Computed values

| Crystal | System | Theory | Remark | Result |
|---|---|---|---|---|
| hydroxylated (0001) face of La2O3 in the hexagonal phase with an areal density of 10.0 OH per nm² | band of the bend of OH bonded to three La (mixed with the bend of OH bonded to two La; the 4th highest in wavenumber of 6 such; 5 modes per cell), 1.2 nm² cell | DFT-PBEsol | such values missed their lab check in r2SCAN+rVV10; one of several forms of this termination | harmonic wavenumber (intensity-weighted mean) 683 cm-1 |
| cyclo[C(CCH3)CCHCHCH] adsorbed on Si-terminated NiSi2(111) | - | rev-vdW-DF2 | - | net Bader charge on the adsorbate -1.82 e; work function change on adsorption (one adsorbate per 1.15 nm²) -0.49 eV; highest harmonic wavenumber of the adsorbate 3126 cm-1 |
| CsCl-type RuAl Σ5(310)[001] STGB decorated with C interstitials | 1.18 solute atoms per nm² | DFT-r2SCAN | not checked against measurements | segregation energy from the same sort of site in bulk RuAl (negative if bound) (most stable site) -0.82 eV |
| sinoite (Si2N2O) | complex formed by a H interstitial defect and F incorporated on the O sublattice (H_{i}–F_{O}), charge -2, C1 symmetry, atom: the defect's F, with 1 Si as neighbours | DFT-r2SCAN | the structure may be metastable in r2SCAN | single-atom (Einstein) wavenumber (stiffest axis, with all other atoms held) 476 cm-1; single-atom (Einstein) wavenumber (middle axis, with all other atoms held) 297 cm-1; single-atom (Einstein) wavenumber (softest axis, with all other atoms held) 231 cm-1 |
| Nb_Li defect at the (11-20) 180° domain wall in R3c LiNbO3 | the Y wall, charge +4, defect at (0.25, 0.25, 0.25) of the non-polar parent's rhombohedral cell, one defect per 82 Å² of wall | HSE06 on r2SCAN+rVV10 geometries | not checked against measurements; uncorrected for its images' field, which can attract the wall | barrier for the wall to step through the defect (easier direction) 1.297 eV; barrier for the wall to step through the defect (harder direction) 1.301 eV; highest overall climb for the wall to pass the defect (easier direction) 1.328 eV; highest overall climb for the wall to pass the defect (harder direction) 1.411 eV |
| Si(OEt)4 adsorbed on bare InP(110) | coverage 0.68 per nm², intact | RPBE-D3//r2SCAN+rVV10 | the same calculation in r2SCAN+rVV10 missed its lab check | adsorption energy (negative if bound) -1.01 eV |
| beta-Si3N4 | As incorporated on the Si sublattice (As_{Si}), net spin 1 μB at charge 0 and 0 μB at charge -1, in a metastable form at charge -1 | HISS | one charge is never the lowest (negative U); one vibration describes it poorly; such barriers missed their lab check, and real ones can be far lower | classical capture barrier from the configuration-coordinate curves (electron capture at charge 0) 0.90 eV; Marcus capture barrier (electron capture at charge 0) 0.22 eV; Marcus capture barrier (hole capture at charge -1) 1.03 eV |
| aqueous F⁻ attack on cluster-modeled low-k organosilicate (Si(OH)2F-CH3) with Si-C bond rupture | 3 further explicit waters, etchant at 1 mol/L, associative path | ωB97M-V/SMD//B3LYP-D4 | this method missed its lab check | Gibbs energy of the reactant complex relative to the separated reactants (25 °C) 17.3 kJ/mol; Gibbs energy of the first transition state relative to the separated reactants (Si-F forms, 25 °C) 36.8 kJ/mol; Gibbs energy of the intermediate relative to the separated reactants (adduct, 25 °C) 21.4 kJ/mol; Gibbs energy of the second transition state relative to the separated reactants (Si-C breaks and 2 H transfers, 25 °C) 172.5 kJ/mol; Gibbs energy of the product complex relative to the separated reactants (25 °C) -82.5 kJ/mol |